Calculated properties

Q: What does DFT (r2SCAN) give for Ca4Cu2Al3 (C2/m)?
A: The Ca 3d PDOS at E$_F$ (states/eV/Ca atom) is 0.47, the Cu 3d PDOS at E$_F$ (states/eV/Cu atom) is 0.090 and the Al 3p PDOS at E$_F$ (states/eV/Al atom) is 0.43.

Q: What does DFT (r2SCAN) give for tetragonal MgCo$_5$Ga$_4$ (No. 123)?
A: The Co 3d PDOS at E$_F$ (states/eV/Co atom) is 0.41, the Ga 4s PDOS at E$_F$ (states/eV/Ga atom) is 0.007 and the Ga 4p PDOS at E$_F$ (states/eV/Ga atom) is 0.086.

Task: estimate the DFT (r2SCAN) result for monoclinic CaGaTeO$_5$ (No. 15).
Answer: Ca 3d PDOS at E$_F$ (states/eV/Ca atom) 0.013, Ga 4s PDOS at E$_F$ (states/eV/Ga atom) 0.006, Ga 4p PDOS at E$_F$ (states/eV/Ga atom) 0.026, Te 5s PDOS at E$_F$ (states/eV/Te atom) 0.25, Te 5p PDOS at E$_F$ (states/eV/Te atom) 0.031 and O 2p PDOS at E$_F$ (states/eV/O atom) 0.094

Task: estimate the DFT (r2SCAN) result for triclinic Ti$_6$PdN (No. 2).
Answer: Ti 3d PDOS at E$_F$ (states/eV/Ti atom) 0.95, Pd 4d PDOS at E$_F$ (states/eV/Pd atom) 0.26 and N 2p PDOS at E$_F$ (states/eV/N atom) 0.039

Task: estimate the DFT (r2SCAN) result for hexagonal CaFe$_2$Al$_9$ (No. 191).
Answer: Ca 3d PDOS at E$_F$ (states/eV/Ca atom) 0.079, Fe 3d PDOS at E$_F$ (states/eV/Fe atom) 0.26 and Al 3p PDOS at E$_F$ (states/eV/Al atom) 0.090

Task: estimate the DFT (r2SCAN) result for monoclinic MgPt$_3$Si$_2$ (No. 12).
Answer: Pt 5d PDOS at E$_F$ (states/eV/Pt atom) 0.21 and Si 3p PDOS at E$_F$ (states/eV/Si atom) 0.33

Task: estimate the DFT (r2SCAN) result for orthorhombic Ca$_3$Pd$_2$Al$_9$ (No. 71).
Answer: Ca 3d PDOS at E$_F$ (states/eV/Ca atom) 0.34, Pd 4d PDOS at E$_F$ (states/eV/Pd atom) 0.17 and Al 3p PDOS at E$_F$ (states/eV/Al atom) 0.29

Q: What does DFT (r2SCAN) give for monoclinic La$_6$Ru$_3$Au (No. 11)?
A: The La 5d PDOS at E$_F$ (states/eV/La atom) is 0.66, the La 4f PDOS at E$_F$ (states/eV/La atom) is 0.054, the Ru 4d PDOS at E$_F$ (states/eV/Ru atom) is 0.22 and the Au 5d PDOS at E$_F$ (states/eV/Au atom) is 0.043.